We ran r²SCAN on TlInS2-III (No. 194) and found that its electrons per atom (filled shells, Tl 6s) is 1.8, its band centre from the valence band top (filled shells, Tl 6s) is -4.71 eV, its electrons per atom (filled shells, Tl 6p) is 0.9, its electrons per atom (filled shells, In 5s) is 0.9, its band centre from the valence band top (filled shells, In 5s) is -6.10 eV and its electrons per atom (filled shells, In 5p) is 1.5.
We ran r²SCAN on monoclinic Sc2Pt2Ga3Si (scandium platinum gallium silicide) (No. 8) and found that its electrons per atom (filled shells, Ga 4p) is 2.4, its band centre from the Fermi level (filled shells, Ga 4p) is -3.82 eV, its electrons per atom (filled shells, Si 3p) is 2.9 and its band centre from the Fermi level (filled shells, Si 3p) is -4.32 eV.
We ran r²SCAN on cubic perovskite SrZrO3 and found that its electrons per atom (filled shells, Zr 4d) is 1.8, its band centre from the valence band top (filled shells, Zr 4d) is -2.97 eV, its electrons per atom (filled shells, O 2p) is 5.1 and its band centre from the valence band top (filled shells, O 2p) is -1.83 eV.
When K3Cr(AsO4)2 (P-3m1) is calculated with r2SCAN+U, the electrons per atom (filled shells, As 4p) is 1.2, the band centre from the valence band top (filled shells, As 4p) is -4.82 eV, the electrons per atom (filled shells, O 2p) is 5.1 and the band centre from the valence band top (filled shells, O 2p) is -2.48 eV.